First-principles data

[r2SCAN+rVV10 shifted to the HSE06 gap] C38H22Br2N2O6Zn in #2: index of refraction at 28° to the a-axis for a wavelength of 589 nm = 1.69, principal refractive index at 589 nm (axis inclined 26° to c) = 2.19, n(589 nm) at 24° from the b axis = 2.70
[r2SCAN+rVV10] C11H7NO6 in #2: electron effective mass = 6.20 m0
[r2SCAN shifted to the HSE06 gap with spin–orbit coupling] Tl3I2Br in #71: zero-frequency electronic refractive index = 2.41, electronic dielectric constant = 5.82, index of refraction at 589 nm = 2.70, Δn(λ → ∞) = 0.004, 589 nm birefringence = 0.007, direct absorption onset at α = 1 μm⁻¹ = 2.29 eV
[r2SCAN] Y3Pd4Zn7 in #12: mean atomic volume = 17.7 Å^3/atom